Computed values

Compound & System & Theory & Remark & W 4f7/2 binding energy (referenced to the Fermi level, calibrated to one measured line) [eV] & W 4f7/2 core-level shift with respect to the substrate line [eV] \\
\hline
clean W(110) surface & surface W atom (bonded to 10 W, and to O and C of the adsorbate; 0.1 Å above the adsorbate-free surface's top heavy atom) beside intact adsorbed CO, adsorbate coverage of 0.88 per nm² & RPBE ΔSCF on r2SCAN+rVV10 geometries & its lab check passed, but had no case like this & 31.40 & 0.01 \\